compound; space group; system; functional; remark; result
MgHgTe2; I-42d; -; DFT-HSE06; -; "calculated least direct gap 1.63 eV; calculated band gap with spin-orbit coupling 1.35 eV"
AgBr(110)/SrAu2O4(110) heterojunction; -; -; r2SCAN+rVV10 with HSE06 band edges; -; "valence offset (film less substrate) 0.700 eV; conduction offset (film less substrate) -0.484 eV"
Zr/Cd2SeTe(001); -; -; r2SCAN with HSE06 band edges; "this method failed a lab check: a barrier's change between two contacts on one III–V crystal; this method failed a lab check: a barrier's change between two nitrides or other such compounds on Si or Ge"; "electron barrier -0.0464 eV; hole barrier 1.14 eV"
Tl2BeIn4F8; P-4n2, No. 118; -; an estimate of the branch point (r2SCAN+rVV10); -; height of the branch point above the valence-band top 0.03 eV
MoSTe/PtTeSe vdW heterojunction; -; -; HSE06 with r2SCAN's spin-orbit shift; unreliable, as it has next to no gap; "calculated lower sheet's gap 1.13 eV; calculated upper sheet's gap 1.49 eV"
Sr3Cu2Al2O5S2; I4/mmm; partner: Ag(111); r2SCAN+rVV10; -; "work of adhesion to Ag(111) by r2SCAN+rVV10 0.85 J/m²; wetting ratio with Ag(111) by r2SCAN+rVV10 0.36; energy of the interface with Ag(111) by r2SCAN+rVV10 1.48 J/m²"
Al0.1875Ga0.8125N/AlN heterojunction, (10−10) orientation, at the in-plane lattice constant of Al0.875Ga0.125N; -; -; HSE06+SOC; -; "electron barrier from the first layer into the second 1.04 eV; calculated first layer's gap 3.81 eV; calculated second layer's gap 5.60 eV"
KLaO2(0001) grown on RbNdS2(0001); -; -; r2SCAN+rVV10; -; "work of separation 1.05 J/m²; shortest distance across 2.69 Å; interface dipole -0.00368 eV"
cubic CdS(110)/Sr2SnS4(010) heterojunction; -; -; r2SCAN+rVV10 with HSE06 band edges; -; "valence offset (film less substrate) -0.178 eV; conduction offset (film less substrate) -1.65 eV"
FePt(001) grown on BeS(110); -; -; r2SCAN+rVV10; -; "shortest distance across 2.26 Å; interface dipole -0.0354 eV"
LiCl(100)/TaON(100) heterojunction; -; -; r2SCAN+rVV10 with HSE06 band edges; -; "valence offset (film less substrate) -1.23 eV; conduction offset (film less substrate) 3.59 eV"
Bi2Mg4O9; P-3c1, No. 165; -; DFT-r2SCAN; -; "shear modulus 77 GPa; Young's modulus 195 GPa"